Relaxed structures from a DFT study of CH2OH adsorbed on Ir(111) precovered with 1.9 acac per nm²

They can include metastable forms and reference structures, such as a clean host or a free molecule. Learned potentials proposed many of the starting structures, and made any amorphous part.

A slab (C16H24Ir150O7), relaxed in rev-vdW-DF2 with the first 100 atoms held:
197
Lattice="13.643 0 0 -6.8215 11.8152 0 0 0 30" pbc="T T F"
Ir 1.364 0.788 6
Ir 4.093 0.788 6
Ir 6.821 0.788 6
Ir 9.55 0.788 6
Ir 12.279 0.788 6
Ir 0 3.151 6
Ir 2.729 3.151 6
Ir 5.457 3.151 6
Ir 8.186 3.151 6
Ir 10.914 3.151 6
Ir -1.364 5.514 6
Ir 1.364 5.514 6
Ir 4.093 5.514 6
Ir 6.822 5.514 6
Ir 9.55 5.514 6
Ir -2.729 7.877 6
Ir 0 7.877 6
Ir 2.729 7.877 6
Ir 5.457 7.877 6
Ir 8.186 7.877 6
Ir -4.093 10.24 6
Ir -1.364 10.24 6
Ir 1.364 10.24 6
Ir 4.093 10.24 6
Ir 6.822 10.24 6
Ir 0 0 8.228
Ir 2.729 0 8.228
Ir 5.457 0 8.228
Ir 8.186 0 8.228
Ir 10.914 0 8.228
Ir -1.364 2.363 8.228
Ir 1.364 2.363 8.228
Ir 4.093 2.363 8.228
Ir 6.822 2.363 8.228
Ir 9.55 2.363 8.228
Ir -2.729 4.726 8.228
Ir 0 4.726 8.228
Ir 2.729 4.726 8.228
Ir 5.457 4.726 8.228
Ir 8.186 4.726 8.228
Ir -4.093 7.089 8.228
Ir -1.364 7.089 8.228
Ir 1.364 7.089 8.228
Ir 4.093 7.089 8.228
Ir 6.821 7.089 8.228
Ir -5.457 9.452 8.228
Ir -2.729 9.452 8.228
Ir 0 9.452 8.228
Ir 2.729 9.452 8.228
Ir 5.457 9.452 8.228
Ir 0 1.575 10.456
Ir 2.729 1.575 10.456
Ir 5.457 1.575 10.456
Ir 8.186 1.575 10.456
Ir 10.914 1.575 10.456
Ir -1.364 3.938 10.456
Ir 1.364 3.938 10.456
Ir 4.093 3.938 10.456
Ir 6.822 3.938 10.456
Ir 9.55 3.938 10.456
Ir -2.729 6.301 10.456
Ir 0 6.301 10.456
Ir 2.729 6.301 10.456
Ir 5.457 6.301 10.456
Ir 8.186 6.301 10.456
Ir -4.093 8.665 10.456
Ir -1.364 8.665 10.456
Ir 1.364 8.665 10.456
Ir 4.093 8.665 10.456
Ir 6.821 8.665 10.456
Ir -5.457 11.027 10.456
Ir -2.729 11.027 10.456
Ir 0 11.027 10.456
Ir 2.729 11.027 10.456
Ir 5.457 11.027 10.456
Ir 1.364 0.788 12.684
Ir 4.093 0.788 12.684
Ir 6.821 0.788 12.684
Ir 9.55 0.788 12.684
Ir 12.279 0.788 12.684
Ir 0 3.151 12.684
Ir 2.729 3.151 12.684
Ir 5.457 3.151 12.684
Ir 8.186 3.151 12.684
Ir 10.914 3.151 12.684
Ir -1.364 5.514 12.684
Ir 1.364 5.514 12.684
Ir 4.093 5.514 12.684
Ir 6.822 5.514 12.684
Ir 9.55 5.514 12.684
Ir -2.729 7.877 12.684
Ir 0 7.877 12.684
Ir 2.729 7.877 12.684
Ir 5.457 7.877 12.684
Ir 8.186 7.877 12.684
Ir -4.093 10.24 12.684
Ir -1.364 10.24 12.684
Ir 1.364 10.24 12.684
Ir 4.093 10.24 12.684
Ir 6.822 10.24 12.684
Ir 0.003 0.005 14.908
Ir 2.717 0.01 14.906
Ir -1.354 2.357 14.91
Ir 1.369 2.356 14.914
Ir 4.086 2.35 14.933
Ir 6.818 2.352 14.908
Ir 9.545 2.364 14.921
Ir -2.718 4.727 14.889
Ir 0.007 4.728 14.873
Ir 2.739 4.732 14.89
Ir 5.475 4.728 14.935
Ir 8.188 4.708 14.915
Ir -4.082 7.081 14.897
Ir -1.373 7.08 14.896
Ir 1.366 7.104 14.914
Ir 4.083 7.093 14.902
Ir 6.797 7.081 14.909
Ir -2.731 9.449 14.885
Ir 2.718 9.448 14.916
Ir 5.446 9.466 14.924
Ir 8.175 9.458 14.894
Ir -1.365 11.812 14.911
Ir 1.347 11.813 14.914
Ir 4.107 11.806 14.911
Ir 0.004 9.453 14.954
Ir 4.083 3.921 17.047
Ir 8.179 6.339 17.037
Ir 6.829 8.636 17.05
Ir 2.735 1.557 17.132
Ir 5.451 1.56 17.137
Ir 10.915 1.57 17.065
Ir -1.322 3.943 17.058
Ir 6.857 3.95 17.121
Ir 9.605 3.939 17.075
Ir 1.36 3.969 17.065
Ir -0.012 6.28 17.074
Ir 5.471 6.281 17.128
Ir -1.414 8.637 17.071
Ir 1.336 8.634 17.134
Ir -4.096 8.666 17.079
Ir 4.072 8.672 17.132
Ir -2.769 10.989 17.057
Ir -0.007 11.01 17.136
Ir 5.429 11.009 17.137
Ir 2.731 11.069 17.059
Ir -0.002 1.606 17.171
Ir 8.189 1.579 17.2
Ir -2.756 6.291 17.243
Ir 2.727 6.275 17.178
Ir -5.483 10.999 17.189
C 7.439 2.178 19.146
O 7.278 3.562 19.106
O 4.876 6.053 19.052
C 3.62 6.619 19.125
O 6.001 10.807 19.075
C -6.363 11.327 19.133
C 0.312 1.068 19.21
C 6.008 1.571 19.193
O 2.615 1.743 19.25
O 9.788 4.418 19.206
C -3.212 5.743 19.215
C 3.811 8.16 19.184
O 1.518 8.845 19.23
O -0.305 11.043 19.228
H 8.802 4.417 19.416
H 5.351 2.264 19.742
H 9.754 6.461 19.699
H 4.742 8.393 19.725
C 2.679 8.891 19.733
C 5.949 0.227 19.756
H -0.599 1.292 19.788
C 1.47 1.735 19.792
H -2.28 5.623 19.785
H 9.373 2.199 20.131
H 2.777 4.897 20.09
H 8.074 9.572 20.093
C 2.815 5.983 20.247
C -5.576 10.66 20.25
H 8.487 0.665 20.294
C 8.377 1.758 20.269
H 1.789 6.374 20.278
H -4.535 11.012 20.274
H 3.629 10.487 20.742
H 4.213 0.402 20.965
H 0.643 3.268 21
C 2.868 9.718 20.966
C 5.235 -0.001 21.052
C 1.338 2.419 21.118
H 7.968 2.105 21.238
H 3.315 6.181 21.215
H -6.059 10.871 21.223
H 1.927 10.191 21.269
H -1.616 10.748 21.304
H 2.307 2.793 21.469
H 3.272 9.101 21.784
H 5.732 0.568 21.856
H 0.891 1.741 21.861

A slab (C16H24Ir150O7), relaxed in rev-vdW-DF2 with the first 100 atoms held:
197
Lattice="13.643 0 0 -6.8215 11.8152 0 0 0 30" pbc="T T F"
Ir 1.364 0.788 6
Ir 4.093 0.788 6
Ir 6.821 0.788 6
Ir 9.55 0.788 6
Ir 12.279 0.788 6
Ir 0 3.151 6
Ir 2.729 3.151 6
Ir 5.457 3.151 6
Ir 8.186 3.151 6
Ir 10.914 3.151 6
Ir -1.364 5.514 6
Ir 1.364 5.514 6
Ir 4.093 5.514 6
Ir 6.822 5.514 6
Ir 9.55 5.514 6
Ir -2.729 7.877 6
Ir 0 7.877 6
Ir 2.729 7.877 6
Ir 5.457 7.877 6
Ir 8.186 7.877 6
Ir -4.093 10.24 6
Ir -1.364 10.24 6
Ir 1.364 10.24 6
Ir 4.093 10.24 6
Ir 6.822 10.24 6
Ir 0 0 8.228
Ir 2.729 0 8.228
Ir 5.457 0 8.228
Ir 8.186 0 8.228
Ir 10.914 0 8.228
Ir -1.364 2.363 8.228
Ir 1.364 2.363 8.228
Ir 4.093 2.363 8.228
Ir 6.822 2.363 8.228
Ir 9.55 2.363 8.228
Ir -2.729 4.726 8.228
Ir 0 4.726 8.228
Ir 2.729 4.726 8.228
Ir 5.457 4.726 8.228
Ir 8.186 4.726 8.228
Ir -4.093 7.089 8.228
Ir -1.364 7.089 8.228
Ir 1.364 7.089 8.228
Ir 4.093 7.089 8.228
Ir 6.821 7.089 8.228
Ir -5.457 9.452 8.228
Ir -2.729 9.452 8.228
Ir 0 9.452 8.228
Ir 2.729 9.452 8.228
Ir 5.457 9.452 8.228
Ir 0 1.575 10.456
Ir 2.729 1.575 10.456
Ir 5.457 1.575 10.456
Ir 8.186 1.575 10.456
Ir 10.914 1.575 10.456
Ir -1.364 3.938 10.456
Ir 1.364 3.938 10.456
Ir 4.093 3.938 10.456
Ir 6.822 3.938 10.456
Ir 9.55 3.938 10.456
Ir -2.729 6.301 10.456
Ir 0 6.301 10.456
Ir 2.729 6.301 10.456
Ir 5.457 6.301 10.456
Ir 8.186 6.301 10.456
Ir -4.093 8.665 10.456
Ir -1.364 8.665 10.456
Ir 1.364 8.665 10.456
Ir 4.093 8.665 10.456
Ir 6.821 8.665 10.456
Ir -5.457 11.027 10.456
Ir -2.729 11.027 10.456
Ir 0 11.027 10.456
Ir 2.729 11.027 10.456
Ir 5.457 11.027 10.456
Ir 1.364 0.788 12.684
Ir 4.093 0.788 12.684
Ir 6.821 0.788 12.684
Ir 9.55 0.788 12.684
Ir 12.279 0.788 12.684
Ir 0 3.151 12.684
Ir 2.729 3.151 12.684
Ir 5.457 3.151 12.684
Ir 8.186 3.151 12.684
Ir 10.914 3.151 12.684
Ir -1.364 5.514 12.684
Ir 1.364 5.514 12.684
Ir 4.093 5.514 12.684
Ir 6.822 5.514 12.684
Ir 9.55 5.514 12.684
Ir -2.729 7.877 12.684
Ir 0 7.877 12.684
Ir 2.729 7.877 12.684
Ir 5.457 7.877 12.684
Ir 8.186 7.877 12.684
Ir -4.093 10.24 12.684
Ir -1.364 10.24 12.684
Ir 1.364 10.24 12.684
Ir 4.093 10.24 12.684
Ir 6.822 10.24 12.684
Ir 1.373 2.362 14.889
Ir 4.102 2.357 14.898
Ir 6.819 2.357 14.904
Ir 9.539 2.372 14.927
Ir 12.278 2.359 14.886
Ir -2.722 4.735 14.892
Ir 0.01 4.733 14.876
Ir 2.739 4.738 14.889
Ir 5.477 4.732 14.94
Ir 8.188 4.727 14.949
Ir -1.373 7.085 14.892
Ir 1.372 7.104 14.911
Ir 4.089 7.099 14.905
Ir 6.81 7.083 14.939
Ir 9.548 7.085 14.939
Ir -2.74 9.436 14.893
Ir 2.722 9.448 14.918
Ir 5.456 9.439 14.931
Ir 8.178 9.435 14.909
Ir -6.809 11.796 14.921
Ir -4.109 11.799 14.901
Ir -1.36 11.813 14.898
Ir 1.347 11.813 14.92
Ir 4.093 11.811 14.873
Ir -0.001 9.455 14.952
Ir -1.308 3.916 17.046
Ir 4.069 3.904 17.05
Ir -2.732 11.027 17.037
Ir -0.005 1.59 17.074
Ir 2.719 1.591 17.064
Ir 5.428 1.56 17.147
Ir 10.936 1.563 17.071
Ir 1.37 3.934 17.074
Ir 6.843 3.934 17.119
Ir 9.612 3.924 17.082
Ir 0.002 6.276 17.064
Ir 5.433 6.275 17.099
Ir 8.191 6.323 17.108
Ir -1.405 8.635 17.069
Ir 1.328 8.634 17.125
Ir 6.807 8.669 17.14
Ir 0.001 11.016 17.135
Ir -5.447 11.069 17.127
Ir 2.757 11.075 17.065
Ir 5.44 11.055 17.07
Ir 8.184 1.574 17.195
Ir -2.7 6.275 17.218
Ir 2.738 6.279 17.188
Ir -4.088 8.708 17.213
Ir 4.063 8.714 17.158
C 7.426 2.174 19.14
O 7.251 3.548 19.084
O 4.931 6.155 19.058
C 3.636 6.639 19.125
C -4.856 9.315 19.148
O -5.056 10.676 19.07
C 5.997 1.556 19.194
O 9.886 4.394 19.213
C -2.901 5.591 19.189
O 7.957 6.34 19.201
C 3.749 8.196 19.199
C 7.36 8.645 19.204
O 1.435 8.798 19.221
O -0.303 11.034 19.238
H 8.954 4.633 19.46
H -1.933 5.27 19.595
C 5.962 0.22 19.773
H 5.349 2.249 19.754
H -3.362 6.347 19.832
C 7.41 7.314 19.797
H 4.645 8.453 19.784
C 2.57 8.836 19.77
H 6.708 9.32 19.783
H 9.356 2.227 20.127
H 2.877 4.871 20.095
H -2.925 9.447 20.093
H 8.489 0.682 20.305
C 8.367 1.773 20.267
C 2.872 5.959 20.251
H 1.828 6.3 20.295
C -3.916 9.028 20.309
H -3.799 7.956 20.503
H 4.185 0.141 20.92
H 3.367 10.385 20.982
C 5.269 0.004 21.082
C 2.666 9.54 21.09
H 7.952 2.125 21.232
H 3.367 6.175 21.218
C 6.955 7.062 21.202
H -4.317 9.508 21.222
H 6.817 5.987 21.368
H 6.018 7.598 21.404
H 1.683 9.915 21.401
H -1.371 10.807 21.463
H 5.584 0.761 21.817
H 7.715 7.454 21.901
H 3.083 8.87 21.858

A slab (C16H24Ir150O7), relaxed in rev-vdW-DF2 with the first 100 atoms held:
197
Lattice="13.643 0 0 -6.8215 11.8152 0 0 0 30" pbc="T T F"
Ir 1.364 0.788 6
Ir 4.093 0.788 6
Ir 6.821 0.788 6
Ir 9.55 0.788 6
Ir 12.279 0.788 6
Ir 0 3.151 6
Ir 2.729 3.151 6
Ir 5.457 3.151 6
Ir 8.186 3.151 6
Ir 10.914 3.151 6
Ir -1.364 5.514 6
Ir 1.364 5.514 6
Ir 4.093 5.514 6
Ir 6.822 5.514 6
Ir 9.55 5.514 6
Ir -2.729 7.877 6
Ir 0 7.877 6
Ir 2.729 7.877 6
Ir 5.457 7.877 6
Ir 8.186 7.877 6
Ir -4.093 10.24 6
Ir -1.364 10.24 6
Ir 1.364 10.24 6
Ir 4.093 10.24 6
Ir 6.822 10.24 6
Ir 0 0 8.228
Ir 2.729 0 8.228
Ir 5.457 0 8.228
Ir 8.186 0 8.228
Ir 10.914 0 8.228
Ir -1.364 2.363 8.228
Ir 1.364 2.363 8.228
Ir 4.093 2.363 8.228
Ir 6.822 2.363 8.228
Ir 9.55 2.363 8.228
Ir -2.729 4.726 8.228
Ir 0 4.726 8.228
Ir 2.729 4.726 8.228
Ir 5.457 4.726 8.228
Ir 8.186 4.726 8.228
Ir -4.093 7.089 8.228
Ir -1.364 7.089 8.228
Ir 1.364 7.089 8.228
Ir 4.093 7.089 8.228
Ir 6.821 7.089 8.228
Ir -5.457 9.452 8.228
Ir -2.729 9.452 8.228
Ir 0 9.452 8.228
Ir 2.729 9.452 8.228
Ir 5.457 9.452 8.228
Ir 0 1.575 10.456
Ir 2.729 1.575 10.456
Ir 5.457 1.575 10.456
Ir 8.186 1.575 10.456
Ir 10.914 1.575 10.456
Ir -1.364 3.938 10.456
Ir 1.364 3.938 10.456
Ir 4.093 3.938 10.456
Ir 6.822 3.938 10.456
Ir 9.55 3.938 10.456
Ir -2.729 6.301 10.456
Ir 0 6.301 10.456
Ir 2.729 6.301 10.456
Ir 5.457 6.301 10.456
Ir 8.186 6.301 10.456
Ir -4.093 8.665 10.456
Ir -1.364 8.665 10.456
Ir 1.364 8.665 10.456
Ir 4.093 8.665 10.456
Ir 6.821 8.665 10.456
Ir -5.457 11.027 10.456
Ir -2.729 11.027 10.456
Ir 0 11.027 10.456
Ir 2.729 11.027 10.456
Ir 5.457 11.027 10.456
Ir 1.364 0.788 12.684
Ir 4.093 0.788 12.684
Ir 6.821 0.788 12.684
Ir 9.55 0.788 12.684
Ir 12.279 0.788 12.684
Ir 0 3.151 12.684
Ir 2.729 3.151 12.684
Ir 5.457 3.151 12.684
Ir 8.186 3.151 12.684
Ir 10.914 3.151 12.684
Ir -1.364 5.514 12.684
Ir 1.364 5.514 12.684
Ir 4.093 5.514 12.684
Ir 6.822 5.514 12.684
Ir 9.55 5.514 12.684
Ir -2.729 7.877 12.684
Ir 0 7.877 12.684
Ir 2.729 7.877 12.684
Ir 5.457 7.877 12.684
Ir 8.186 7.877 12.684
Ir -4.093 10.24 12.684
Ir -1.364 10.24 12.684
Ir 1.364 10.24 12.684
Ir 4.093 10.24 12.684
Ir 6.822 10.24 12.684
Ir 1.361 2.36 14.893
Ir 4.105 2.362 14.881
Ir 6.83 2.372 14.892
Ir 9.564 2.369 14.94
Ir 12.266 2.362 14.936
Ir -0.017 4.725 14.914
Ir 2.732 4.728 14.881
Ir 5.47 4.739 14.912
Ir 8.183 4.736 14.906
Ir 10.903 4.718 14.947
Ir -1.376 7.078 14.909
Ir 1.353 7.082 14.889
Ir 4.101 7.097 14.946
Ir 6.821 7.085 14.917
Ir 9.553 7.078 14.929
Ir -0.022 9.442 14.902
Ir 5.444 9.449 14.914
Ir -5.448 9.451 14.881
Ir -2.718 9.451 14.942
Ir 2.733 9.452 14.898
Ir -4.08 11.812 14.903
Ir -1.366 11.812 14.899
Ir 1.368 11.809 14.901
Ir 4.09 11.809 14.901
Ir 6.817 11.807 14.906
Ir 1.366 8.666 17.037
Ir 8.158 1.541 17.052
Ir 0.058 1.576 17.058
Ir 2.744 1.606 17.07
Ir 5.454 1.582 17.076
Ir 10.941 1.576 17.109
Ir -1.322 3.932 17.122
Ir 1.394 3.942 17.075
Ir 4.09 3.921 17.07
Ir 9.531 3.91 17.106
Ir -2.733 6.295 17.149
Ir 2.699 6.277 17.061
Ir 5.424 6.274 17.127
Ir -4.115 8.672 17.066
Ir -1.34 8.693 17.128
Ir 4.103 8.659 17.131
Ir 6.847 8.71 17.063
Ir -5.454 11.027 17.082
Ir -0.008 11.041 17.067
Ir 2.699 11.012 17.148
Ir 6.834 3.917 17.187
Ir 0.015 6.33 17.186
Ir 8.164 6.344 17.157
Ir -2.744 11.044 17.209
Ir 5.463 11.039 17.189
O 11.359 1.192 19.046
O 9.016 3.777 19.061
C 7.727 4.274 19.127
C -0.717 6.919 19.131
O -0.918 8.282 19.078
C 4.711 11.643 19.127
O -1.512 3.936 19.199
C 7.854 5.829 19.2
C -2.135 6.243 19.195
O 5.544 6.447 19.221
O 3.816 8.682 19.232
C 3.283 11.016 19.192
C -2.965 10.983 19.31
H 2.315 0.352 19.484
H -2.7 9.98 19.669
O -4.302 11.237 19.727
H -2.273 11.737 19.72
C -2.04 4.91 19.797
H 8.754 6.079 19.782
C 6.683 6.489 19.765
H -2.784 6.904 19.794
C 3.259 9.68 19.772
H 2.637 11.707 19.757
H 1.239 7.05 20.019
H 6.951 2.512 20.094
H 6.623 11.794 20.115
C 6.95 3.6 20.249
C 0.277 6.562 20.226
H 5.909 3.949 20.286
H 0.451 5.478 20.281
H 5.848 10.202 20.296
C 5.662 11.284 20.257
H 7.479 8.079 20.918
H 1.486 9.585 20.923
C 6.793 7.226 21.063
C 2.572 9.457 21.083
H 7.441 3.814 21.218
C -2.462 4.679 21.215
H -0.1 6.924 21.202
H 5.228 11.617 21.22
H 10.091 4.816 21.279
H 5.812 7.597 21.383
H 11.433 3.658 21.525
H 2.761 8.445 21.461
H 7.236 6.584 21.84
H 2.882 10.213 21.819
H -1.993 5.42 21.881

A slab (C16H24Ir150O7), relaxed in rev-vdW-DF2 with the first 100 atoms held:
197
Lattice="13.643 0 0 -6.8215 11.8152 0 0 0 30" pbc="T T F"
Ir 1.364 0.788 6
Ir 4.093 0.788 6
Ir 6.821 0.788 6
Ir 9.55 0.788 6
Ir 12.279 0.788 6
Ir 0 3.151 6
Ir 2.729 3.151 6
Ir 5.457 3.151 6
Ir 8.186 3.151 6
Ir 10.914 3.151 6
Ir -1.364 5.514 6
Ir 1.364 5.514 6
Ir 4.093 5.514 6
Ir 6.822 5.514 6
Ir 9.55 5.514 6
Ir -2.729 7.877 6
Ir 0 7.877 6
Ir 2.729 7.877 6
Ir 5.457 7.877 6
Ir 8.186 7.877 6
Ir -4.093 10.24 6
Ir -1.364 10.24 6
Ir 1.364 10.24 6
Ir 4.093 10.24 6
Ir 6.822 10.24 6
Ir 0 0 8.228
Ir 2.729 0 8.228
Ir 5.457 0 8.228
Ir 8.186 0 8.228
Ir 10.914 0 8.228
Ir -1.364 2.363 8.228
Ir 1.364 2.363 8.228
Ir 4.093 2.363 8.228
Ir 6.822 2.363 8.228
Ir 9.55 2.363 8.228
Ir -2.729 4.726 8.228
Ir 0 4.726 8.228
Ir 2.729 4.726 8.228
Ir 5.457 4.726 8.228
Ir 8.186 4.726 8.228
Ir -4.093 7.089 8.228
Ir -1.364 7.089 8.228
Ir 1.364 7.089 8.228
Ir 4.093 7.089 8.228
Ir 6.821 7.089 8.228
Ir -5.457 9.452 8.228
Ir -2.729 9.452 8.228
Ir 0 9.452 8.228
Ir 2.729 9.452 8.228
Ir 5.457 9.452 8.228
Ir 0 1.575 10.456
Ir 2.729 1.575 10.456
Ir 5.457 1.575 10.456
Ir 8.186 1.575 10.456
Ir 10.914 1.575 10.456
Ir -1.364 3.938 10.456
Ir 1.364 3.938 10.456
Ir 4.093 3.938 10.456
Ir 6.822 3.938 10.456
Ir 9.55 3.938 10.456
Ir -2.729 6.301 10.456
Ir 0 6.301 10.456
Ir 2.729 6.301 10.456
Ir 5.457 6.301 10.456
Ir 8.186 6.301 10.456
Ir -4.093 8.665 10.456
Ir -1.364 8.665 10.456
Ir 1.364 8.665 10.456
Ir 4.093 8.665 10.456
Ir 6.821 8.665 10.456
Ir -5.457 11.027 10.456
Ir -2.729 11.027 10.456
Ir 0 11.027 10.456
Ir 2.729 11.027 10.456
Ir 5.457 11.027 10.456
Ir 1.364 0.788 12.684
Ir 4.093 0.788 12.684
Ir 6.821 0.788 12.684
Ir 9.55 0.788 12.684
Ir 12.279 0.788 12.684
Ir 0 3.151 12.684
Ir 2.729 3.151 12.684
Ir 5.457 3.151 12.684
Ir 8.186 3.151 12.684
Ir 10.914 3.151 12.684
Ir -1.364 5.514 12.684
Ir 1.364 5.514 12.684
Ir 4.093 5.514 12.684
Ir 6.822 5.514 12.684
Ir 9.55 5.514 12.684
Ir -2.729 7.877 12.684
Ir 0 7.877 12.684
Ir 2.729 7.877 12.684
Ir 5.457 7.877 12.684
Ir 8.186 7.877 12.684
Ir -4.093 10.24 12.684
Ir -1.364 10.24 12.684
Ir 1.364 10.24 12.684
Ir 4.093 10.24 12.684
Ir 6.822 10.24 12.684
Ir 8.19 0.016 14.913
Ir 10.907 0.006 14.902
Ir -1.369 2.378 14.924
Ir 1.371 2.364 14.929
Ir 4.088 2.359 14.894
Ir 6.836 2.372 14.937
Ir 9.547 2.362 14.916
Ir -2.709 4.72 14.916
Ir 0.005 4.733 14.908
Ir 2.718 4.736 14.909
Ir 5.458 4.724 14.907
Ir 8.172 4.724 14.909
Ir -1.354 7.089 14.914
Ir 1.369 7.084 14.916
Ir 4.086 7.077 14.933
Ir 6.818 7.076 14.902
Ir 9.546 7.08 14.89
Ir 8.178 9.432 14.901
Ir -2.726 9.455 14.894
Ir 0.002 9.454 14.879
Ir 2.737 9.459 14.891
Ir 5.471 9.456 14.929
Ir -4.089 11.808 14.89
Ir -1.376 11.806 14.898
Ir 6.802 11.807 14.918
Ir 5.452 1.575 17.045
Ir 4.081 8.649 17.047
Ir -5.453 11.023 17.045
Ir 0.004 1.547 17.056
Ir 2.723 1.567 17.111
Ir 8.165 1.551 17.131
Ir 10.902 1.584 17.134
Ir -1.391 3.925 17.134
Ir 4.064 3.913 17.059
Ir 6.828 3.932 17.134
Ir 9.555 3.988 17.058
Ir -2.736 6.319 17.069
Ir 2.735 6.287 17.135
Ir 5.453 6.287 17.136
Ir -4.053 8.681 17.055
Ir -1.357 8.688 17.076
Ir 1.356 8.699 17.066
Ir 6.858 8.677 17.108
Ir 0 11.01 17.076
Ir 5.472 11.007 17.128
Ir 1.332 3.931 17.191
Ir -0.004 6.348 17.17
Ir 8.203 6.32 17.19
Ir -2.727 11.043 17.228
Ir 2.731 11.005 17.179
O -0.831 3.74 19.075
C 0.448 4.261 19.137
C 7.456 6.932 19.128
O 7.296 8.297 19.05
O 4.875 10.775 19.051
C 3.622 11.348 19.126
C 10.641 1.071 19.186
O 8.349 1.763 19.231
O 6.541 3.968 19.234
C 0.303 5.816 19.211
C 6.025 6.309 19.187
C -3.055 11.498 19.236
H 4.033 1.654 19.34
O 2.61 6.479 19.253
O 3.25 1.054 19.361
H 11.573 1.3 19.727
C 9.514 1.815 19.726
H 5.37 7.003 19.739
H -3.841 10.858 19.659
C 5.984 4.973 19.764
H -0.608 6.045 19.787
C 1.464 6.48 19.792
H -2.123 11.417 19.815
H 1.245 2.51 20.115
H 9.373 7.067 20.101
H 2.772 9.629 20.091
C 2.814 10.715 20.247
C 1.227 3.598 20.262
H 2.264 3.96 20.297
H 8.582 5.479 20.292
C 8.408 6.563 20.254
H 1.789 11.11 20.278
H 10.491 3.415 20.704
C 9.713 2.667 20.941
H 4.25 5.104 20.98
H 0.638 8.02 20.993
C 5.292 4.758 21.075
C 1.332 7.17 21.115
H 8.78 3.165 21.227
H 0.734 3.814 21.229
H 7.985 6.903 21.219
H 3.314 10.912 21.215
H 5.316 3.701 21.369
H 2.301 7.543 21.467
H 10.101 2.061 21.775
H 5.761 5.379 21.856
H 0.881 6.495 21.86
